Computed values

Within r²SCAN+U, CaFeTeO₆ in P3̄1c (remark: Force constants that were fitted to randomly displaced supercells do give a clearly imaginary mode, which these waves may have missed) is found to have an average frequency weighted by the Ca partial VDOS of 194 cm^-1, an average frequency weighted by the Fe partial VDOS of 301 cm^-1, an average frequency weighted by the Te partial VDOS of 240 cm^-1 and an average frequency weighted by the O partial VDOS of 447 cm^-1.